Calculations on Si randomly substituted for Ti in orthorhombic titanium monosilicide (TiSi) (space group Pnma, No. 62) (c = 12.0/100 per lattice site, or 24% relative to Ti sites only) with PBEsol (remark: the lattice partly rebuilt itself on relaxing) yield a density of states at the Fermi level of 0.51 states/(eV atom). With PBEsol ΔSCF on r2SCAN+rVV10 geometries, we obtain for a surface O atom (bonded to 2 Zn, and to Si of the adsorbate; accepting an H bond from O; 0.8 Å below the adsorbate-free surface's top heavy atom) beside intact adsorbed SiF4 on amorphous InGaZnO₄ surface with OH at an areal density of 6.9 nm⁻² (adsorbate coverage of 0.86 per nm²) (remark: its lab check passed, but had no case like this; one small patch, and a learned potential made the glass; the surface is metastable, as it has a lower form; a bond of the surface opens) a core-level O 1s binding energy (from the vacuum level of the adsorbate-free surface, calibrated to one measured line) of 536.31 eV and a core-level O 1s binding-energy shift (relative to the substrate's own line) of 1.67 eV. Calculations on an N atom (bonded to 2 C and W, and to Al of the surface; one of 2 alike) of intact adsorbed W(NtBu)2(NMe2)2 on clean α-Al₂O₃(0001) (adsorbate coverage of 0.73 per nm²) with HSE06 ΔSCF on r2SCAN+rVV10 geometries (remark: not checked against measurements) yield a core-level N 1s binding-energy shift (relative to N bonded to 2 C and W in gaseous W(NtBu)2(NMe2)2) of 0.78 eV. With transition-state theory on r2SCAN+rVV10, we obtain for the reaction O-[C2H6ClSi]* + Hf(NMe2)4 → O-Hf(NMe2)3* + [C2H6ClSi]NMe2 (Hf(NMe2)4 = tetrakis(dimethylamido)hafnium) at a full inhibitor layer of dichlorodimethylsilane (bound by SiMe2Cl2 + H* → SiC2H6Cl* + HCl; 2.8 per nm²), less one molecule per cell, on a-SiO₂ slab with 4.1 surface OH per nm² (at a gas pressure of 10 Pa, in a 1.45 nm² simulation cell) (remark: not checked against measurements; from a constrained structure, not a true saddle; one patch of a glass that a learned potential made; the slab has a lower form; the true top may be higher; with estimated vibrations) a log10 of the net rate per site in s⁻¹, ignoring competing reactions (150 °C) of -5.7, a log10 of the net rate per site in s⁻¹, ignoring competing reactions (250 °C) of -5.7 and a log10 of the net rate per site in s⁻¹, ignoring competing reactions (350 °C) of -5.6. With r2SCAN + Boltzmann transport with a constant mean free path, we obtain for tetragonal RbAu₄In₂ (space group I4/mcm, No. 140) (r2SCAN-optimized geometry) (remark: this method missed its lab check; the mean Hall coefficient's sign depends on the scattering that is assumed; the bands' parts of the mean Hall coefficient nearly cancel, so unequal scattering could change even its sign; so anisotropic that a polycrystal's value can lie far from the mean) an ordinary weak-field Hall coefficient at 295 K (negative if electron-like) (field along a) of -6.81 ×10⁻¹⁰ m³/C, an ordinary weak-field Hall coefficient at 295 K (negative if electron-like) (field along c) of -2.01 ×10⁻¹⁰ m³/C and an ordinary weak-field Hall coefficient at 295 K (negative if electron-like) (averaged over directions) of -5.21 ×10⁻¹⁰ m³/C. Calculations on gaseous SiEt3 (name: triethylsilicon) with ωB97M-V//ωB97X-D3(BJ) yield a change in the cation's energy on relaxing from the neutral's geometry of -1.03 eV and a change in the anion's energy on relaxing from the neutral's geometry of -0.58 eV. With r2SCAN+rVV10//rev-vdW-DF2, we obtain for the reaction 3 Rh(CH2CHCH2)(CO)2(g) + 4 SiH3CH3(g) → Rh3Si4(s) + 13/3 CH3CHCH2(g) + 6 CO(g) + 13/2 H2(g) (remark: this method missed its lab check, putting depositions too far uphill) an electronic reaction energy of -0.61 eV, a reaction free energy with each gas at 1 bar (200 °C) of -6.87 eV, a reaction free energy with each gas at 1 bar (300 °C) of -8.05 eV and a reaction free energy with each gas at 1 bar (400 °C) of -9.23 eV. With binary-encounter-Bethe (BEB) theory on Hartree-Fock orbitals with an ωB97M-V threshold, we obtain for gaseous SnCl2Br2 (name: dibromodichlorotin) (remark: not checked against measurements) a peak total electron-impact ionization cross section of 16.3 Å² and an electron energy at the peak of the ionization cross section of 66 eV. With ωB97M-V//ωB97X-D3(BJ), we obtain for the electron-impact fragmentation of Hf(O)H gas into the cation HfO⁺ and the atomic anion H⁻ (remark: not checked against measurements) a thermochemical threshold energy at 0 K of 9.38 eV. Calculations on a freestanding 0.73 nm thick membrane with (111) surface orientation, made of cubic molybdenum (Mo) (space group Im3̄m, No. 229) (8 layers of atoms, upper face decorated with ordered fluorine adatoms (5.8 nm⁻²), J ∥ [12̄1], T = 300 K) with RPBE on rescaled r2SCAN geometries (remark: not checked against measurements) yield a ballistic conductance per width (Fermi level shifted by -0.2 eV) of 5.41 G₀/nm, a ballistic conductance per width (Fermi level shifted by -0.1 eV) of 6.04 G₀/nm, a ballistic conductance per width (Fermi level shifted by +0.1 eV) of 5.12 G₀/nm and a ballistic conductance per width (Fermi level shifted by +0.2 eV) of 3.10 G₀/nm. Calculations on Zn replacing Ca (ZnCa) in cubic calcium difluoride (CaF₂) (space group Fm3̄m, No. 225) with HSE06 (remark: this charge state isn't settled) yield a distance from the Zn atom to its nearest neighbour, F (charge +1) of 2.03 Å, a displacement of the Zn atom from the lattice site (charge +1) of 0.36 Å, a distance from the Zn atom to its nearest neighbour, F (charge 0) of 2.06 Å, a displacement of the Zn atom from the lattice site (charge 0) of 0.01 Å, a distance from the Zn atom to its nearest neighbour, F (charge -2) of 2.74 Å and a displacement of the Zn atom from the lattice site (charge -2) of 0.00 Å. With optB88-vdW//rev-vdW-DF2, we obtain for the reaction PF3* → PF2* + F* on Si-terminated MnP-type RhSi(011) (axes b < a < c) (remark: the same calculation in rev-vdW-DF2 missed its lab check) an activation barrier from the adsorbed reactant of 0.49 eV and an energy of the transition state relative to the gas-phase reactant of -0.69 eV. With optB88-vdW//r2SCAN+rVV10, we obtain for the reaction [C2H5O]* + Hf(MeCp)2Me(OMe) → Me* + [C2H5O]Hf(MeCp)2(OMe) (Hf(MeCp)2Me(OMe) = methoxo(methyl)bis(methylcyclopentadienyl)hafnium) at a full inhibitor layer of ethanol (bound by EtOH → C2H5O* + ½ H2; 5.7 per nm²) on bare Ru(0001) (1.57 nm² cell) (remark: not checked against measurements; the separated products may be too high) a reaction energy (from the separated reactants to the separated products) of -0.01 eV. Calculations on loss of one H atom from adsorbed C₂H₄ to the surface, forming CH₂CH* and H*, on Si-terminated MoSi₂(112) in the tetragonal phase with harmonic transition-state theory on rev-vdW-DF2 (remark: this method missed its lab check on barriers; the surface itself rearranges) yield a log10 of the forward rate constant in s⁻¹ (200 °C) of 1.7, a log10 of the forward rate constant in s⁻¹ (300 °C) of 3.7, a log10 of the forward rate constant in s⁻¹ (400 °C) of 5.0, a log10 of the backward rate constant in s⁻¹ (300 °C, per site at unit coverages) of 3.2 and a log10 of the reaction probability per collision from the gas (300 °C) of -2.4. Calculations on the equilibrium in water between reactants [TaF₅(OH)]⁻ + HF and products [TaF₆]⁻ + H₂O with r2SCAN-D4/SMD//B3LYP-D4 with 12 explicit outer waters (remark: not checked against measurements, and ωB97M-V/SMD's mean absolute error on binding constants is 1.8 log units) yield a log10 of the equilibrium constant at 25 °C of -0.4. With r2SCAN-D4//ωB97X-D3(BJ), we obtain for the gas-phase dissociation Ge(OH)(dmap) → Ge(OH) + dmap (dmap: 1-dimethylamino-2-propoxo) (remark: not checked against measurements) a bond dissociation energy at 0 K of 4.14 eV.